Simulation summary

Calculations on the gas-phase reaction HfCp2Me2 + H2O → HfCpMe2(OH) + CpH with CCSD(T)//PBE0-D3(BJ) (remark: not checked against measurements) yield a reaction enthalpy at 298 K of 20.7 kJ/mol.

With r2SCAN-D4//ωB97X-D3(BJ), we obtain for the metathesis reaction BBr3 + AlH(CH3)2 → BHBr2 + Al(CH3)2Br in the gas phase (remark: not checked against measurements) a reaction enthalpy at 298 K of -109.2 kJ/mol.

With r2SCAN-D4//ωB97X-D3(BJ), we obtain for the gas-phase abstraction Rh(cod)Cp + H → Rh(cyclo[CH2CH2CHCHCH2CHCHCH])Cp + H2 (cod: 1,5-cyclooctadiene) (remark: the same calculation in ωB97M-V missed its lab check on transition metals' reaction enthalpies) a reaction enthalpy at 298 K of -76.9 kJ/mol.

Calculations on the gas-phase reaction CH3CH2CH3 → C2H5 + CH3 with optB88-vdW//PBE0-D3(BJ) yield a reaction enthalpy at 298 K of 356.8 kJ/mol.